First-principles data

crystal	symmetry	case	theory	remark	surface energy σ [J/m²]
Hf2ZnAl3	R-3m	(10-11) surface	r²SCAN	-	1.79
Ga₇Cu₈BO₁₆	P1, no. 1	(100) slab	r²SCAN	-	0.78
intermetallic Sc₂Au₂Sn	P4/mbm, no. 127	(101) slab	r²SCAN	-	1.26
RbPbBr3	Cmcm	(131) surface	r2SCAN+rVV10	-	0.26
strontium calcium hafnium oxide SrCaHf₂O₆	Imm2, no. 44	(121) slab	r²SCAN	-	1.42
potassium platinum antimonide KPtSb₂	Cmcm, no. 63	(010) slab	r2SCAN+rVV10	-	0.55
holmium nickel silicide HoNiSi₂	Cmcm, no. 63	(100) slab, non-spin-polarized	r²SCAN	-	1.70
zirconium selenide Zr₃Se	P4₂/n, no. 86	(110) slab	r²SCAN	-	1.43
iron niobium selenide FeNbSe₃	P3̄1c, no. 163	(112̄1) slab	r2SCAN+rVV10	perhaps lowered by a distortion	0.55
lead platinum sulfide PbPtS	P2₁3, no. 198	(100) slab	r²SCAN	perhaps lowered by a distortion	0.70
tantalum niobium germanide Ta₃Nb₂Ge₄	P2₁/c, no. 14	(302̄) slab	r²SCAN	-	1.68
potassium holmium telluride KHoTe₂	R3̄m, no. 166	(101̄1) slab	r2SCAN+rVV10	-	0.56
RbGe3As3	Pnma	(001) surface	r²SCAN	-	0.27
gallium aluminum niobium oxide Ga₇AlNb₈O₃₂	Cm, no. 8	(101) slab	r²SCAN	-	0.97
praseodymium nickel germanide PrNiGe	Pnma, no. 62	(101) slab, non-spin-polarized	r²SCAN	-	0.83
GeSiO₄	Cmmm, no. 65	(100) slab	r²SCAN	-	1.38